{"compound": "AsS₂", "space_group": "P3̄m1", "method": "PET-MAD-S 1.6 (machine-learned potential)", "remark": "doubtful: it includes the strain energy of another functional's geometry", "energy relative to the P21 structure [meV/atom]": 122.4}
{"compound": "MnIrO4", "space_group": "C2/m", "method": "LDA", "remark": "doubtful: it includes the strain energy of another functional's geometry", "energy relative to the P21 structure [meV/atom]": -0.43}